Simulation summary

| Formula | Symmetry | Case | Functional | Remark | Result |
|---|---|---|---|---|---|
| Al3BAs3Sb | Amm2 | - | MACE-MPA-0 (machine-learned potential) | - | lowest q = 0 optical phonon frequency ν_opt (minus sign if imaginary) 64.13 cm^-1 |
| EuAu | Cmcm | - | DFT-r2SCAN | - | mean density of states in a window of roughly ±0.2 eV centred on EF 1.206 states/eV per atom; mean magnitude of the group velocity on the Fermi surface 2.586 10⁵ m/s; spin polarisation in the vicinity of the Fermi level 57.69 %; max. atomic spin moment ms 6.563 μB |
| YCr2AlO6 | R3 | R3 ordering, 12% unlike pairs | TM | not the ground state | net spin moment 0.60 Bohr magnetons per atom |
| Zr3Ti3CoSeS | P-6 | - | SG4 | - | average volume per atom 16.2 Å³/atom |
| Ba2TiRuO6 | I4/mmm | - | GAM | - | net spin moment 0.20 Bohr magnetons per atom |
| BaLa2MgS5 | I4/mcm | +2% [110] uniaxial strain, lateral dimensions fixed | DFT-r2SCAN | - | average nearest-neighbor distance ⟨dNN⟩ 2.665 angstrom; minimum first-shell distance around Ba 3.462 angstrom; longest Ba bond length in the first coordination shell 3.499 angstrom |
| Cs3TaO4 | Imm2 | - | LAK | - | E_form -2.51 eV per atom |
| MoSi3C4 | Fmm2 | Aem2-ordered | DFT-PBEsol | - | mean density of states in a window of roughly ±0.4 eV centred on EF 0.393 states/eV per atom; spin polarisation in the vicinity of the Fermi level 16.09 %; max. atomic spin moment ms 1.058 μB; total energy with respect to the Pmm2-ordered phase 77.33 meV atom⁻¹ |
| FeRh3Ni3 | I4mm | - | DFT (LDA) | - | average volume per atom 11.6 Å³/atom |
| AgCu6Ge | P-6m2 | - | MS1 | - | mean density of states in a window of roughly ±0.2 eV centred on EF 0.302 states/eV per atom |
| Pb3CdSe4 | Amm2 | at p = 4 GPa | GW (G0W0 from HSE06) | - | calculated band gap 0.75 eV |
| BeO2 (beryllium peroxide) | Pa-3 | - | TM | - | average volume per atom 6.5 Å³/atom |
| USi3 | Pm-3m | +0.5% biaxial strain in the (001) plane | PET-OMat-S (machine-learned potential) | - | E(ε) − E(0) 0.572 meV atom⁻¹; direction-averaged in-plane stress σip (positive for tension) 1.078 GPa |
| In2GaAlN4 | Amm2 | ε_[100] = -1%, uniaxial | DFT-r2SCAN | - | optical absorption threshold at 10 per micron 2.831 eV; reflectance at 589 nm 19.44 %; real part of the complex refractive index at 589 nm 2.540; imaginary refractive index (589 nm) 0.284; real part of the complex refractive index at 193 nm 2.426; imaginary refractive index (193 nm) 1.211 |
| PtNi7 | P-6m2 | -1.2% biaxial strain in the (0001) plane | SevenNet-l3i5 (machine-learned potential) | - | average volume per atom 11.3 Å³/atom |
| Au4In | Imma | - | r2SCAN-L | - | mean density of states in a window of roughly ±0.2 eV centred on EF 0.310 states/eV per atom |
| Mn2Co4AlGe | R-3m | - | DFT-r2SCAN | - | average volume per atom 11.4 Å³/atom |
| Mo2Re2S5TeSe2 | Pm | +1.5% [100] uniaxial strain, lateral dimensions fixed | HSE06+D3(BJ) | - | calculated band gap 0.00 eV |
| 413 MAX phase Ti4AlN3 | - | +3% (10-10) biaxial strain | LDA+U | - | E(ε) − E(0) 25.59 meV atom⁻¹; direction-averaged in-plane stress σip (positive for tension) 11.97 GPa |
| MnNiGa | P63/mmc | - | DFT-r2SCAN | doubtful | E_form -0.38 eV per atom |
| C5H8F4N2O | C2/c | (001)-plane biaxial strain: +1.5%, cell clamped out of plane | r2SCAN+rVV10 | doubtful | directionally averaged hole effective mass (harmonic mean) 8.457 mₑ |
| PdZnO2 | R-3m | - | PET-OMat-S (machine-learned potential) | - | GH 50.54 GPa; aggregate Young's modulus Y (VRH) 134.6 GPa; elastic stiffness constant C11 153.8 GPa; elastic stiffness constant C12 85.17 GPa; elastic stiffness constant C13 97.52 GPa; elastic stiffness constant C33 469.6 GPa |
| IrRhPb4 | P4/mmm | - | SCAN | - | average volume per atom 23.6 Å³/atom |
| Mg2Al2Se5 | P-3m1 | at p = 2 GPa | rev-vdW-DF2 | - | directionally averaged hole effective mass (harmonic mean) 0.593 mₑ |